DFT results

1. C14 TiCr2 (P63/mmc): LAK DOS near E_F (about ±0.4 eV) 0.642 states/eV per atom
2. YTiO3 (Pm-3m): DFT-PBE ν (Hill average) 0.358, longitudinal sound velocity v_l (polycrystalline) 7.141 km/s, transverse sound velocity v_t of the polycrystalline aggregate 3.357 km/s, Debye characteristic temperature from elastic data 494.9 K
3. AuCuSn2 (P3m1), -3.6% biaxial strain in the (0001) plane: DFT-PBEsol volume per atom 19.5 Å³ per atom
4. hexagonal C₂HfW₃ (P6₃/mmc): LAK (remark: doubtful: it includes the strain energy of another functional's geometry) E_form 0.21 eV/atom